Computed values

Compound; Space group; System; Functional; Result
As1 Sc4 Se3; Cmmm, no. 65; +3% [010] uniaxial strain; DFT (r2SCAN); "longest Se–X distance (X = first-shell neighbor) 2.948 angstrom; mean ε_trans -0.389 %"
ordered SnSe₀.₂₅S₀.₇₅; Pm, no. 6; -3.6% (010) biaxial strain; hybrid DFT (HSE06); longest Se–X distance (X = first-shell neighbor) 3.219 angstrom
Ga1 In1 Se3 Te1 Zn1; P1, no. 1; -1.2% [100] uniaxial strain; hybrid DFT (HSE06); "longest Se–X distance (X = first-shell neighbor) 2.613 angstrom; mean ε_trans 0.396 %"
Mo2 Re1 S1 Se5; Cm, no. 8; pressurized to 4 GPa; r2SCAN+D3(BJ); "longest Se–X distance (X = first-shell neighbor) 2.526 angstrom; relative volume change -6.578 %"
Ag4Tl4S6TeSe; P1; +1.2% uniaxial strain along [001]; DFT-PBEsol; "longest Se–X distance (X = first-shell neighbor) 2.678 angstrom; mean ε_trans -0.450 %"
Pb₆CdSnSe₈ (lead cadmium tin selenide); P2/m, no. 10; -1.5% [100] uniaxial strain; hybrid DFT (HSE06); "longest Se–X distance (X = first-shell neighbor) 3.160 angstrom; mean ε_trans 0.484 %"
Cu2 S3 Se1 Sn1 Zn1; Cc, no. 9; +1% (001) biaxial strain; DFT (r2SCAN); "longest Se–X distance (X = first-shell neighbor) 2.564 angstrom; strain perpendicular to the (001) plane -0.974 %"
Cd1 Hg2 S2 Se1; Cmc2₁, no. 36; -; hybrid DFT (HSE06); longest Se–X distance (X = first-shell neighbor) 2.671 angstrom